Computed values

Compound, Space group, Case, Theory, Remark, Result
amorphous In-Ga-Zn-O (In:Ga:Zn = 5:1:3), -, "O atom (bonded to 2 In and 2 Zn; 2.88 Å from the defect) at an O vacancy holding one H (charge -1; as H on metal; the missing O was bonded to 1 Ga and 2 Zn; nearest metals In at 1.6 Å, In at 1.8 Å, Zn at 1.9 Å, Zn at 3.5 Å and In at 3.6 Å)", r²SCAN, "not checked against measurements; a learned potential made the glass; it may ionize in a larger cell; metals trap two of the electrons, and in HSE06 such forms are almost never as stable as charge +1; without the cell's charged background, about 0.2 eV higher per unit of positive charge; with the core hole its sign may differ", "O 1s XPS binding energy shift (initial-state approximation) referenced to the mean of all O sites in the defect-free film 0.30 eV; O 1s binding energy shift in the initial-state approximation, relative to the same atom without the defect 0.05 eV"
the asymmetric 46.4° grain boundary (12 -11 5)/(16 -3 -5) (Σ29) in fcc Cu, -, -, RPBE, not checked against measurements, GBE 0.74 J m-2
dissociation of adsorbed N2H4 into 2 adsorbed NH2 on Rh(111) at a Cl precoverage of 4.0 nm⁻², -, lateral cell area: 1.01 nm², harmonic transition-state theory on r2SCAN+rVV10//rev-vdW-DF2, the same calculation in rev-vdW-DF2 missed its lab check on clean surfaces' barriers; any barrier to entering the layer is left out; the slab's lower magnetic state isn't used, "log10 γ (reaction probability per gas-phase collision with the surface, no blocking by the layer, 300 °C) 0.0"
AlH_ads on ruthenium (0001), -, -, r2SCAN+rVV10//rev-vdW-DF2, the same calculation in rev-vdW-DF2 missed its lab check, formation energy using bulk aluminum and the gas-phase H2 molecule as references -1.32 eV
MgO (magnesium oxide), -, "substitutional nitrogen on the oxygen site, net charge -1 e", r²SCAN, -, shortest N–Mg distance around N (×6) 2.05 angstrom; stretching force constant between nitrogen and each of its 6 nearest magnesium atoms 4.7 eV/Å²
interstitial hydrogen in amorphous indium gallium oxide (In:Ga = 1:2), -, "Fermi energy at EC, chemical potential set by ½H2", DD-PBE0, "a learned potential made the glass; not checked against measurements; some of its traps are shallow in r2SCAN, and may ionise in a larger cell", site-to-site variation (standard deviation) of ΔHf for the defect with charge -1 0.40 eV
S_Ga defect in a free-standing GaS monolayer, -, -, dielectric-dependent range-separated hybrid r2SCAN, such values missed their lab check, (−/2−) defect level above the top of the valence band 3.77 eV; (−/2−) defect level below the bottom of the conduction band 0.52 eV; CTL (-1/-2) w.r.t. vacuum -3.56 eV
adsorbate-free α-Al2O3(0001), -, "ligand transfer O* + MoF6 → O-MoF5* + F*, which hands F to a top Al atom (originally bonded to 3 O), A = 1.37 nm² per surface cell", ωB97M-V//r2SCAN+rVV10, not checked against measurements; other bonds change too, "reverse activation barrier, Ea,rev 2.04 eV"
the aqueous cleavage of the Si-N bond of Si(OSiH3)(NH2)2-NHSiH3 (a cluster model of silicon oxynitride) by F⁻, -, "3 further explicit waters, etchant at 1 mol/L, associative path", r2SCAN-D4/SMD//B3LYP-D4, this method missed its lab check; the change with temperature is unreliable; ωB97M-V's Si-N barriers are far below those from measured etch rates, log10 of the per-bond transition state theory rate in s⁻¹ at 80 °C in 1 M etchant 1.0
Si–H oxidation in Si(GeH3)2(SiH3)–H (SiGe model cluster) by HO2⁻(aq), -, "reactants plus 3 explicit H2O, etchant conc. 1 M, multistep oxidative route", r2SCAN-D4/SMD//B3LYP-D4, this method missed its lab check, "Gibbs energy change ΔG for forming the prereaction complex from the separated reactants at 25 °C 28.8 kJ/mol; G_rel of the 1st TS (forming Si–O bond, 25 °C, zero at separated reactants) 35.1 kJ/mol; relative Gibbs energy of the intermediate adduct (25 °C, separated reactants taken as zero) 13.2 kJ/mol; G(TS2) − G(separated reactants) at 25 °C (TS2: H–O formation, Si–H and O–O cleavage) 48.1 kJ/mol; product-complex free energy at 25 °C, referenced to the free reactants -407.2 kJ/mol"
hydroxylated (-111) face of monoclinic-phase HfO2 bearing 2.3 terminal and 2.3 bridging OH groups per square nanometer, -, "O atom (in C2H7OSi; bonded to H and Si, and to Hf of the surface) of the adsorbed product of the step O-SiMe2(NMe2)* + H2O → O-SiMe2(OH)* + HNMe2 (earlier: SiMe2(NMe2)2 binds at O-H and loses NMe2 as HNMe2), at a coverage of 0.76/nm²", r2SCAN+rVV10, the product may have lower forms, "O-H bond distance 0.97 angstrom; O-Si bond distance 1.73 angstrom; r(O_ads–Hf_surf) 2.26 angstrom; height along the surface normal, measured from the adsorbate-free slab's topmost heavy atom 0.4 angstrom"
β-Si3N4(0001) (clean surface), -, "etch step *NH + HBr(g) → Br (on 1 Si) + *NH-H (HBr splitting its H-Br bond; once the site has reacted with 1 HBr), 1.50 nm² slab model", r2SCAN+rVV10, "the surface is metastable, as it has a lower form", "Δμ⊥ per cell (initial surface → adsorbed products, outward positive) -0.01 e Å"
Ta, "Im-3m, #229", "tantalum vacancy (V_Ta) diffusion, path: a nearest-neighbour hop", PBEsol, this method missed its lab check, "lowest principal component of the activation elastic dipole tensor, transition state minus the orientation average of the ground state (positive if the crystal expands) -4.1 eV; second-largest eigenvalue of the migration dipole tensor P_sad − ⟨Pgs⟩, ground state averaged over its orientations, positive sign for dilation 2.8 eV; largest eigenvalue of ΔPij = Pij(saddle) − ⟨Pij(ground state)⟩ averaged over orientations (positive for lattice expansion) 2.8 eV"
amorphous InGaZnO4 generated with a cooling rate of 3 K/ps, -, "Zn atom (bonded to 4 O; to 5 O without the defect; 3.60 Å from the defect) at interstitial H (charge -1; as a hydroxyl; nearest metals Ga at 2.4 Å, In at 2.6 Å, Ga at 2.7 Å, Ga at 2.9 Å and Zn at 3.1 Å)", LAK on r2SCAN geometries, "such values missed their lab check; a learned potential made the glass; metals trap two of the electrons, and in HSE06 such forms are almost never as stable as charge +1", ⁶⁷Zn quadrupolar coupling constant C_Q 22.8 MHz
fluorosilicate glass (SiOF) with 7% F (modelled as Si36F8O68), -, one HF molecule, r2SCAN+rVV10, not checked against measurements; the glass is a bond-switching model; in some cells the gas only turns or shifts at the saddle, "median permeation barrier over 5 cells (highest point on the lowest-barrier path through the glass, relative to the free gas) -0.14 eV; permeation activation energy EP including zero-point energy (highest point of the easiest path across the glass, gas-phase reference, 5-cell median) -0.07 eV; median Ea for diffusion (highest transition state on the easiest route through the glass vs. the most stable site, n = 5 cells) 0.34 eV; median ZPE-corrected diffusion barrier over 5 cells, from the most stable site to the highest point of the easiest path through the amorphous network 0.34 eV"
Ge(100)-(2×1):H with one H bonded to each Ge of every dimer, -, "band of the Ge-H stretch of GeH bonded to three Ge (4 modes per cell) at the reacting site after the step Ge-H* + Hf(NEtMe)4 → Ge-Hf(NEtMe)3* + HNEtMe, A_cell = 1.3 nm²", PBEsol, "not checked against measurements; the product may have lower forms; rough, from few k-points", in-plane IR intensity per cell (x + y) 270 km/mol
gaseous SbCl, -, name: antimony monochloride, ωB97X-D3(BJ), -, zero-point vibrational energy 0.024 eV; vibrational constant ωe 388 cm⁻¹
single interstitial Ga atom in a-Si4O5N2, -, mean over the most stable site of each cell, HSE06 on r2SCAN geometries, not checked against measurements; a learned potential made the glass; charge or spin leaves the guest in some cells, (3+/2+) defect level above the top of the valence band 0.55 eV; (2+/+) defect level above the top of the valence band 0.83 eV
the gas-phase dissociation GaMe2(OH2) → GaMe(OH2) + CH3, -, -, r2SCAN-D4//ωB97X-D3(BJ), not checked against measurements, bond dissociation energy D_0 1.52 eV
Cl substituting for W at the coincidence interface of tetragonal WSi2(110) with Ta-terminated WC-type TaN(0001), -, "one solute atom per 0.71 nm², matched at 4:9 surface cells, rotated by 0.2°, TaN strained by 3.1% and 2.3%", PBEsol, "the same calculation in r2SCAN missed its lab check; an idealized interface, with no sites tried inside the TaN; the conductor would break within itself first", "Rice-Wang change in work of separation per solute atom, solute on the WSi2 fracture surface (negative if embrittling) -3.22 eV"
"H atom transfer from adsorbed RuO3(OH) to the Al-terminated RuAl(100) surface, leaving RuO4*", -, -, harmonic transition-state theory on RPBE//rev-vdW-DF2, the surface itself rearranges, "common logarithm of the rate constant of the back reaction in s⁻¹ per site, at 300 °C and unit coverages 3.1"
SiHCH3(ads) → CH3(ads) + SiH(ads) on CoSi2(111) with Si termination, -, -, r2SCAN+rVV10//rev-vdW-DF2, not checked against measurements, reaction energy at infinite separation of the adsorbed species -0.15 eV
Ga/Ta co-doped tetragonal Hf0.5Zr0.5O2 (P42/nmc) with 12.5% Ga and 12.5% Ta on the cation sites, -, "fully relaxed, single Hf12Zr12Ga4Ta4O64 SQS", r2SCAN+rVV10, -, ECN(Ta) 5.9; average first-shell bond length of Ta 2.008 angstrom; ECN(O) 3.0; average first-shell bond length of O 2.079 angstrom
the gas-phase dissociative ionization e⁻ + TaCl4(NHMe) → TaCl3(NHMe) + Cl⁺ + 2 e⁻, -, -, ωB97M-V//ωB97X-D3(BJ), not checked against measurements, 0 K thermochemical limit for the reaction 16.76 eV
"S-doped Ir(100) (one substitutional dopant, site 3.8 Å below the surface)", -, -, rev-vdW-DF2, "this method missed its lab check on pure metals; the real surface reconstructs, unlike this one", "S-for-Ir substitutional energy with μ(S) = E(H2S, gas) − E(H2, gas) and μ(Ir) = E(solid Ir) per atom 2.45 eV"
gaseous Hf(OtBu)3⁺, -, "singlet, cation of: tris(tert-butoxo)hafnium", ωB97X-D3(BJ), -, central atom–ligand distance d(Hf–O) 1.873 angstrom; O-Hf-O bond angle (min.) 111 degrees; widest O–Hf–O angle 112 degrees
amorphous GaZnO_x (Ga/Zn = 5/1), -, "Ga atom (bonded to 4 O; 3.49 Å from the defect) at an O vacancy holding one H (charge -1; as H on metal; the missing O was bonded to 3 Ga; nearest metals Ga at 1.6 Å, Ga at 1.8 Å, Ga at 2.1 Å, Ga at 3.4 Å and Ga at 3.4 Å)", r²SCAN, "not checked against measurements; a learned potential made the glass; metals trap two of the electrons, and in HSE06 such forms are almost never as stable as charge +1; without the cell's charged background, about 0.2 eV higher per unit of positive charge; with the core hole its sign may differ", "Ga 1s XPS binding energy shift (initial-state approximation) referenced to the mean of all Ga sites in the defect-free film 0.17 eV; Ga 1s binding energy shift in the initial-state approximation, relative to the same atom without the defect 0.03 eV"
bare TiN(100) versus amorphous Si3N4 with 4.3 NH2 and 4.3 NH per nm², -, "initial uptake of RuO4 after the inhibitor trichloro(propyl)silane (100 Pa; a full layer wherever it stays), precursor at 10 Pa", transition-state theory on rev-vdW-DF2//r2SCAN+rVV10 (no better than guessing on published processes), "this method missed its lab check on sticking probabilities; first steps on ideal surfaces, not a film's selectivity; one patch of a glass that a learned potential made; the limits are for a further step that takes 1 s or no time; the slab has a lower form; this approach missed its lab check on selectivity; uptake on Si3N4 may be too low; uptake on TiN(100) may be too high", "lower-bound log₁₀ uptake-rate ratio, TiN(100)/Si3N4, at 350 °C 9.6; upper end of the estimated range of log10 of the TiN(100)-to-Si3N4 uptake rate ratio at 350 °C 11.4"
monoclinic ZrO2, "P21/c, #14", tungsten interstitial, r2SCAN with HSE06 band edges, "a lower state may be missing; spin-orbit coupling matters here, and is left out; less sure for a partly filled d or f shell; the host's gap may be too narrow", (3+/2+) defect level above the top of the valence band 3.13 eV; (3+/2+) defect level below the bottom of the conduction band 2.08 eV; (2+/+) defect level above the top of the valence band 3.62 eV; (2+/+) defect level below the bottom of the conduction band 1.59 eV; (+/0) defect level above the top of the valence band 4.14 eV; (+/0) defect level below the bottom of the conduction band 1.07 eV
amorphous GaZnO_x (Ga/Zn = 2/1), -, "O atom (bonded to 2 Ga and 1 Zn; 3.85 Å from the defect) at an O vacancy holding two H (charge 0; as two H on metals; the missing O was bonded to 3 Ga; nearest metals Ga at 1.9 Å, Ga at 2.0 Å, Ga at 2.4 Å, Ga at 3.3 Å and Ga at 3.4 Å)", r²SCAN, not checked against measurements; a learned potential made the glass; with the core hole its sign may differ, "O 1s XPS binding energy shift (initial-state approximation) referenced to the mean of all O sites in the defect-free film -0.42 eV; O 1s binding energy shift in the initial-state approximation, relative to the same atom without the defect 0.01 eV"
polar orthorhombic (Pca21) Hf0.5Zr0.5O2, -, "clamped to the polar phase's (001) plane at 0% biaxial strain, in its own lowest orientation, one quasi-random Hf16Zr16O64 cell", r2SCAN+rVV10, not checked against measurements, energy above the polar Pca2_1 film 0.0 meV per formula unit
gaseous EtNH2, -, name: ethylamine, ωB97M-V//ωB97X-D3(BJ), -, change in cation energy upon geometry optimization from the neutral structure -0.69 eV